Formula  Space group  System  Functional  Remark  Result
amorphous SiO2 with 4.1 OH per 100 Å² of surface  -  reaction O-H* + HfCp(NMe2)3 → O-Hf(C5H5)(NMe2)2* + HNMe2 (HfCp(NMe2)3 = (cyclopentadienyl)tris(dimethylamido)hafnium) at a full inhibitor layer of 1,2,4-triazole (bound by triazole + OH* → C2H2N3* + H2O; 3.4 per nm²), less one molecule per cell,, 1.45 nm² surface unit cell, gas-phase pressure of 10 Pa  transition-state theory on r²SCAN+rVV10  not checked against measurements; from a constrained structure, not a true saddle; one patch of a glass that a learned potential made; the slab has a lower form; with estimated vibrations  Arrhenius E_a of the reaction from the adsorbed state at 250 °C 0.46 eV; log10 of the pre-exponential factor for the reaction from the adsorbed state in s⁻¹ at 250 °C 10.2; log10 of the forward rate constant from the adsorbed state (s⁻¹) at 250 °C 5.8; lg(k_rev/s⁻¹), T = 250 °C 1.6; log10 of the fraction of impinging molecules that react at 250 °C -5.5
hexagonal La2O3  P-3m1  Ag-for-La substitution (AgLa)  DD-RSH-CAM  -  shortest Ag–O separation, defect charge +2 1.97 Å; Ag displacement from the ideal lattice site, charge state +2 1.01 Å; shortest Ag–O separation, defect charge +1 2.10 Å; Ag displacement from the ideal lattice site, charge state +1 0.88 Å; shortest Ag–O separation, defect charge -2 2.34 Å; Ag displacement from the ideal lattice site, charge state -2 0.28 Å